Compound, Space group, System, Method, Theoretical band gap Eg [eV], lab value
Mg2Ge2S3Se, C2/m, lattice fixed to that of Mg2Mn2S3Se, DFT-HSE06, 0.70, -
C15 NbCo2, Fd-3m, "uniaxial ε_[111] = -3.6%, ε⊥ = 0", DFT-PBEsol, 0.00, "unstrained NbCo2 (MgCu2 type, Fd-3m): band gap = 0 eV (a metal, no gap)"
vacancy-ordered double perovskite rubidium hexachloroplatinate, -, -, DFT-PBEsol, 1.79, -
LaMnSbO6, P312, under 3 GPa pressure, DFT-PBEsol, 1.47, -